First-principles data

Formula  Space group  Case  Functional  Remark  Result
a-InGaZnO4 (cooling rate 270 K/ps)  -  O atom (bonded to 2 In and 2 Zn; 3.59 Å from the defect) at an O vacancy with one H 3.0 Å away (charge -1; as H on metal; the missing O was bonded to 1 In, 1 Ga and 1 Zn; the metals nearest to the vacant site are Zn at 1.6 Å, In at 2.0 Å, Ga at 2.5 Å, Zn at 3.1 Å and Zn at 3.5 Å)  HSE06 on r2SCAN geometries  such values missed their lab check; a learned potential made the glass; it may ionize in a larger cell; metals trap two of the electrons, and in HSE06 such forms are almost never as stable as charge +1; includes a lasting rearrangement of the glass  quadrupole coupling C_Q of ¹⁷O 1.51 MHz
gas-phase proton-transfer reaction TaBr4Cl + HCl → TaBr3Cl2 + HBr  -  -  CCSD(T)//ωB97X-D3(BJ)  the same calculation in ωB97M-V missed its lab check on transition metals' reaction enthalpies  reaction enthalpy at 298 K -0.7 kJ/mol
baddeleyite-type HfO2  -  substitutional Al on the Hf site next to substitutional Lu on the Hf site, charge -1, spin 1/2, about C1 symmetry, nucleus: Lu with 7 O at 2.13 to 2.57 Å, part of the defect, 2.57 Å from the atom with the most spin  HSE06 hybrid DFT  this charge is never the stable one; the isotropic part lacks core polarization  principal ¹⁷⁵Lu hyperfine value (smallest in size) 26.7 MHz; principal ¹⁷⁵Lu hyperfine value (middle in size) 26.9 MHz; principal ¹⁷⁵Lu hyperfine value (largest in size) 55.8 MHz
bare amorphous Al2O3  -  C atom (bonded to H and 2 C; C-C 1.38 to 1.39 Å; one of 2 alike) of intact adsorbed pyridine, coverage 0.90 per nm²  r2SCAN+rVV10  one small patch, and a learned potential made the glass; a bond of the surface opens  bond length C-H 1.08 Å; height above the adsorbate-free surface's top heavy atom 2.1 Å
amorphous Ga-Zn-O with Ga:Zn = 1:1  -  O atom (of a hydroxyl; neighbours Ga at 1.83 Å (which has 4 O), Zn at 1.95 Å (4 O); H at 0.996 Å; 1.0 Å from the defect) at interstitial H (charge -1; as a hydroxyl; nearest metals Ga at 2.4 Å, Zn at 2.5 Å, Zn at 2.5 Å, Ga at 2.8 Å and Ga at 3.0 Å)  HSE06 on r2SCAN geometries  such values missed their lab check; a learned potential made the glass; metals trap two of the electrons  quadrupole coupling C_Q of ¹⁷O 6.58 MHz; field-gradient asymmetry η 0.46
hydroxylated anatase TiO2(001), with 4.7 terminal OH per nm²  -  C atom (in C11H24N3Zr; bonded to 3 H and N; one of 6 alike) of reacted ZrCp(NMe2)3 (turned into C11H24N3Zr (with H from the slab, on O)), coverage 0.78 per nm²  r2SCAN ΔSCF on r2SCAN+rVV10 geometries  its lab check passed, but had no case like this; the real surface's full reconstruction is left out; other products may be lower  core-level C 1s binding energy (from the vacuum level of the adsorbate-free surface, calibrated to one measured line) 290.66 eV
Al2MgO4 spinel  -  substitutional Bi on the Al site  HSE06 hybrid DFT  spin-orbit coupling matters here, and is left out; a charge may not be stable; the host's gap may be too narrow  transition level above valence band (+2/+1) 2.48 eV; transition level below conduction band (+2/+1) 4.70 eV; transition level above valence band (+1/0) 2.65 eV; transition level below conduction band (+1/0) 4.53 eV
3C-SiC (F-43m) with Pb on 3.12% of the C sites (1.5×10²¹ cm⁻³)  -  periodic array of neutral dopants, at the undoped r2SCAN lattice, no spin-orbit coupling  HSE06 on r2SCAN geometries  not checked against measurements; the valence band edge is ill-defined  calculated mean energy of the second-lowest Pb p level in the gap (above the valence band edge) 1.14 eV; calculated bottom of the second-lowest Pb p level in the gap (above the valence band edge) 1.14 eV; calculated top of the second-lowest Pb p level in the gap (above the valence band edge) 1.14 eV; filling of the second-lowest Pb p level in the gap 100 %; share on Pb of the second-lowest Pb p level in the gap 31 %
CF2 adsorbed on a bare TaC(100) slab  -  0.78 intact molecules per nm²  rev-vdW-DF2  at best metastable, as a reacted form is lower in r2SCAN+rVV10  shortest bond from adsorbate C to surface Ta 2.15 Å
CoSi2  Fm-3m  substitutional Re on the Si site, element-rich limits at μi = μi(pure element) or where a vacancy formation energy reaches zero, other compounds neglected  PBEsol on r2SCAN geometries  not checked against measurements  solution energy (Co-rich, Re from bulk Re) 0.16 eV; solution energy (Si-rich, Re from bulk Re) 1.03 eV
β-phase ZrF4(-111)  -  ligand transfer F* + TiCl4 → Cl* + TiFCl3, which hands Cl to a top Zr atom (originally bonded to 6 F), in-plane supercell area: 1.80 nm2  r2SCAN+rVV10  this method missed its lab check on barriers; a higher saddle may lie on the way  activation barrier (from the adsorbed state) 0.24 eV; transition-state energy (relative to the separated reactants) -0.27 eV; reverse barrier (from the adsorbed products) 0.41 eV; overall barrier (largest rise from any state to a later one, desorption included) 0.74 eV
substitutional W at a top-layer Al site of the Al-terminated NiAl(100) surface  -  -  r2SCAN+rVV10 on rescaled rev-vdW-DF2 geometries  the same calculation in rev-vdW-DF2 missed its lab check on pure metals; the clean slab may be magnetic  substitution energy (W taken from solid W, Al returned to solid Al) 2.88 eV
wurtzite GaN  -  substitutional K on the Ga site, charge +1, spin 3/2, about Cs symmetry, nucleus: Ga with 4 N at 1.92 to 1.96 Å, 1.96 Å from the atom with the most spin, mean of 2 alike  DD-PBE0 on HSE06 geometries  a state with opposed spins is lower; the ground state is unsure; the isotropic part lacks core polarization  isotropic ⁶⁹Ga hyperfine coupling a -26.4 MHz; axial ⁶⁹Ga hyperfine coupling b (A∥ = a + 2b) 0.83 MHz
CH3NC* → CH2NC* + H* over Ni-terminated δ-Ni2Si(100) (axes b < a < c) in the presence of 15.3 Si per nm²  -  periodic surface cell of 1.05 square nanometres  rev-vdW-DF2  this method missed its lab check on clean surfaces' barriers; the barrier may be too high, as the path starts above the reactants' lowest state; the surface itself rearranges  activation barrier from the adsorbed reactant 1.17 eV; reverse activation barrier from the separately adsorbed products 1.09 eV; energy of the transition state less that on the clean surface, both relative to the gas 0.46 eV
surface reaction HCOOH_ads → HCO_ads + OH_ads over Pt(111)  -  -  rev-vdW-DF2  -  C-O distance in the transition state (breaking bond) 2.08 Å; magnitude of the transition state's imaginary frequency (rigid slab) 192 cm-1; net Bader charge on the adsorbate in the transition state -0.40 e; zero-point correction to the forward barrier -0.04 eV
amorphous indium gallium zinc oxide with an atomic ratio of In:Ga:Zn = 2:3:1  -  O atom (bonded to 2 Ga and 1 Zn; 2.56 Å from the defect) at an O vacancy holding one H (charge +1; as H on metal; the missing O was bonded to 1 In, 2 Ga and 1 Zn; nearest metals Ga at 2.0 Å, Zn at 2.1 Å, In at 2.3 Å, Ga at 2.4 Å and Ga at 3.4 Å)  HSE06 on r2SCAN geometries  such values missed their lab check; a learned potential made the glass; includes a lasting rearrangement of the glass; the sign means little, as η is near 1  quadrupole coupling C_Q of ¹⁷O -4.47 MHz
fluorinated wurtzite ZnO(10-10), with 11.9 F per nm²  -  C atom (bonded to H and 2 C) of intact adsorbed hexafluoroacetylacetone (enol), coverage 0.75 per nm²  r2SCAN on r2SCAN+rVV10 geometries  the surface is metastable, as it has a lower form; at best metastable, as a reacted form is lower; a bond of the surface opens; less sure, as electrons probably drifted into a level that the hole pulls down  Bader charge of C (with the core hole, counting its charge) -1.22 e; adsorbate's gain of Bader electrons with the core hole (which overstates the charge transfer) 0.16
gas-phase abstraction Rh(MeCp)(chd) + Br → Rh(cyclo[C(CH2)CHCHCHCH])(chd) + HBr  -  chd: 1,3-cyclohexadiene  PW6B95-D3(BJ)//ωB97X-D3(BJ)  the same calculation in ωB97M-V missed its lab check on activation energies; the saddle lies below the separated products  activation enthalpy at 298 K (from separated reactants, doublet path) -19.1 kJ/mol
gas-phase ligand exchange Ti(CH3)CpCl2 + Al(CH3)3 → Ti(CH3)2CpCl + Al(CH3)2Cl  -  -  ωB97X-D3(BJ)  -  Ti-Cl distance (reacting bond in the first reactant) 2.22 Å; Ti-Cl Mayer bond order (reacting bond in the first reactant) 1.10; Hirshfeld charge on the Ti in the first reactant 0.37 e; Al-C distance (reacting bond in the second reactant) 1.96 Å; Al-C Mayer bond order (reacting bond in the second reactant) 1.05; Hirshfeld charge on the Al in the second reactant 0.59 e
reaction Mo(CH2CHCH2)Cp(CO)2* → Mo(CH2CCH2)Cp(CO)2* + H* on Mo(321) precovered with 10.8 NH per nm²  -  periodic surface cell of 1.67 square nanometres  harmonic transition-state theory on r2SCAN+rVV10//rev-vdW-DF2  the same calculation in rev-vdW-DF2 missed its lab check on clean surfaces' barriers; may be too fast, as any rise to the separated fragments isn't counted  log10 of the reaction probability per collision from the gas (300 °C, if the layer doesn't block it) -7.3
a free-standing (001) film of 4 cation layers cut from polar orthorhombic (Pca21) Hf0.5Zr0.5O2  -  polar axis c, Hf and Zr in alternate planes, 1×2 cell, with 1 × (O²⁻ added on the positive face and O²⁻ taken off on the negative face) per 53 Å² cell  HSE06 on r2SCAN+rVV10 geometries  not checked against measurements; it may have no barrier to the lower form; only metastable  vacuum level at the polarization's positive face minus that at its negative face -0.25 eV
regular Si–O bond, near-interface, SiO2 on GaN polar faces  -  1.3 Å into the amorphous SiO2 from interface 1, the Ga face, (0001), of GaN against SiO2, total charge 0, reaction: Si-O + NH3 → Si-NH2 + H-O  HISS  one path at one site in one model; not checked against measurements  reverse barrier 3.22 eV
HfSiO4  I41/amd  Mn on Hf's site, charge +2, spin 5/2, about Cs symmetry, nucleus: O with 1 Si at 1.64 Å and 1 Hf at 2.15 Å, 2.83 Å from the atom with the most spin, mean of 2 alike  HSE06 hybrid DFT  -  isotropic ¹⁷O hyperfine coupling a -12.3 MHz; axial ¹⁷O hyperfine coupling b (A∥ = a + 2b) -20.5 MHz; quadrupole coupling eQVzz/h of ¹⁷O -9.97 MHz; field-gradient asymmetry η 0.79; net spin on the atom (in its Voronoi cell) 0.633 electrons; net s spin on the atom (in its PAW sphere) 0.012 electrons
amorphous Ga-Zn oxide (Ga:Zn = 2:1)  -  O atom (bonded to 2 Ga and 1 Zn; 2.72 Å from the defect) at interstitial H (charge +1; as a hydroxyl; nearest metals Ga at 2.5 Å, Ga at 2.6 Å, Ga at 2.7 Å, Zn at 2.9 Å and Ga at 2.9 Å)  HSE06 on r2SCAN geometries  such values missed their lab check; a learned potential made the glass; includes a lasting rearrangement of the glass  quadrupole coupling C_Q of ¹⁷O 5.71 MHz
freestanding (110)-oriented rutile SnO2 (P42/mnm) film 4 cation layers thick  -  (2×1) surface cell, 2 extra O in peroxide form per face per 43 Å²  r2SCAN+rVV10  not checked against measurements; the k-mesh can miss a band edge  ionisation energy (mean of both faces) 7.39 eV; electron affinity (mean of both faces) 6.69 eV; calculated band gap (counting any surface states) 0.70 eV
AlF3  -  F PKA, α-AlF3, CN = 2 (Al), 176 atoms, 0 K, knock-on ~3° off an anti-bond direction (away from the bonded neighbour), 29° from the closest bond, θc = 57°, miss distance 0.8 Å to the F atom 5.0 Å in front, one MD run with 39.1 eV PKA energy  r2SCAN molecular dynamics  -  number of vacant Al sites left 0.00; number of vacant F sites left 1; number of atoms left out of place (interstitial, shifted or on another element's site) 2; number of atoms that took a like atom's site 2; final distance of the struck atom from its site 3.4 Å
Au  Fm-3m  Bi on Au's site at the 1/2⟨110⟩ 60° dislocation, Burgers vector 1/2⟨110⟩, line along ⟨110⟩, glide plane (111), one defect per 8.7 Å of line  DFT (PBEsol)  the same calculation in r2SCAN missed its lab check in other metals  binding energy to the dislocation (positive if they attract) 0.49 eV
α-cristobalite SiO2(101) with 4.9 single silanols per nm²  -  band of the twist of CH2 bonded to C and O (the higher in wavenumber of 2 such; one mode per cell) at the reacting site after the step O-HfCl3* + glycol → O-HfCl2(OCH2CH2OH)* + HCl (earlier: HfCl4 binds at O-H and loses Cl as HCl), 1.6 nm² cell  rev-vdW-DF2  not checked against measurements; the product may have lower forms  infrared intensity (per cell, field normal to the surface) 3.8 km/mol
CH3CH2CH2CH3 adsorbed on RuAl(110) exposing both Al and Ru atoms  -  -  RPBE//rev-vdW-DF2  the same calculation in rev-vdW-DF2 missed its lab check  adsorption energy (negative if bound) 0.18 eV; formation energy (against CH4(g) and H2(g)) 2.57 eV
Al8SbAs7  F-43m  Ge on Al's site, an ordered alloy, on the 16e site with 3 As + 1 Sb neighbours at a mean 2.49 Å  HSE06 hybrid DFT  -  distance from the Ge atom to its nearest neighbour, As (charge +1) 2.46 Å; displacement of the Ge atom from the lattice site (charge +1) 0.03 Å; distance from the Ge atom to its nearest neighbour, As (charge 0) 2.52 Å; displacement of the Ge atom from the lattice site (charge 0) 0.06 Å
polar Pca2₁ ZrO2 containing Er on 6.25% of cation sites together with compensating O-site vacancies on 1.56% of O sites  -  film constrained in plane to the (001) net of the polar phase, biaxially strained by -2%, own lowest-energy orientation, alloy modeled by one Zr30Er2O63 SQS  r2SCAN meta-GGA  not checked against measurements; 4f levels left out  calculated band gap (counting any defect levels) 3.82 eV
aqueous etching of the Si-Si bond of an edge SiF2-Si on a ten-atom silicon cage capped with H (a cluster model of a (100) silicon face) by neutral HF with H3O⁺  -  1 M pre-complexed etchant, +3 explicit H2O, associative route  r2SCAN-D4/SMD//B3LYP-D4  this method missed its lab check  Gibbs energy of the reactant complex relative to the separated reactants (25 °C) 38.9 kJ/mol; Gibbs energy of the first transition state relative to the separated reactants (Si-F forms and H transfer, 25 °C) 54.5 kJ/mol; Gibbs energy of the first intermediate relative to the separated reactants (adduct, 25 °C) 52.0 kJ/mol; Gibbs energy of the second intermediate relative to the separated reactants (with the bond broken and a new group on the center, 25 °C) 94.6 kJ/mol; Gibbs energy of the third transition state relative to the separated reactants (2 H transfers, 25 °C) 91.7 kJ/mol; Gibbs energy of the product complex relative to the separated reactants (25 °C) -69.8 kJ/mol